Calculated properties

With r2SCAN+rVV10, we obtain for Bi (single atom) / pristine free-standing graphene (activated state for permeation through the membrane) (remark: the spin state depends on the k-mesh) a Hirshfeld moment of Bi of 0.45 μB and a net spin moment of 3 μB.